bcc Ta was studied in r2SCAN meta-GGA, where its density of states within about 0.2 eV of the Fermi level equals 1.267 states/eV per atom, its mean Fermi velocity equals 6.116 10⁵ m/s, its shear modulus (Hill average) equals 63.49 GPa, its Young's modulus (Hill average) equals 172.3 GPa, its elastic constant C11 equals 269.0 GPa and its elastic constant C12 equals 166.2 GPa. Experiment gives it a shear modulus of 66.4 GPa, a Young's modulus of 185.7 GPa (isotropic), a C11 of 267 GPa (single crystal, 300 K) and a C12 of 161 GPa (bcc, single crystal, 298 K).

orthorhombic Ga2AlAs3 (Imm2) was studied in HSE06@PBE, where its calculated band gap equals 1.70 eV.

monoclinic PbCd3S2Se2 (Cm) (+2% biaxial strain in (100), no Poisson relaxation) was studied in DFT (PBEsol), where its calculated smallest direct gap equals 1.235 eV.

Within r2SCAN meta-GGA, trigonal ordered Ge0.75Si0.25 (P3m1) is found to have a lowest optical phonon at the zone centre (negative if imaginary) of 68.18 cm⁻¹.

hexagonal ScTiInC (P-6m2) ([0001]–[11-20] shear strain: +3.6%) was studied in DFT (PBEsol), where its mean distance to the nearest neighbour equals 2.377 Å, its shortest distance from Ti to its first shell of neighbours equals 2.106 Å and its longest distance from Ti to its first shell of neighbours equals 2.114 Å.

Within r2SCAN meta-GGA, cubic RuCoAl2 (Fm-3m) (-2.4% uniaxial strain parallel to [111]) is found to have a volume of 12.2 Å³/atom.

monoclinic TiMo3N4 (P2/m) ((001) in-plane biaxial strain of -0.8%) was studied in DFT (PBEsol), where its volume equals 9.5 Å³/atom.

LiCuGa2S4 (Aem2) was studied in PET-OMat-S (machine-learned potential), where its volume equals 19.8 Å³/atom.

rhombohedral Cd3In2O6 (R3m) was studied in SevenNet-0 (machine-learned potential), where its bulk modulus equals 110 GPa.

orthorhombic In2GaSe3 (Immm) (using the In2GaTe3 cell parameters) was studied in DFT (PBE), where its density of states within about 0.2 eV of the Fermi level equals 0.413 states/eV per atom.

Within PET-MAD-S 1.6+D3(BJ) (machine-learned potential), O3-type NaCoO2 (+1% uniaxial strain parallel to [1-100]) is found to have a volume of 9.2 Å³/atom.

Within DFT (PBEsol), tetragonal HfGeSi4N8 (I-4) (+1.5% uniaxial strain parallel to [001]) is found to have a calculated band gap of 2.50 eV.